AlCoGd4 (F-43m) | PBE+U | V/N: 25.6 Å³ per atom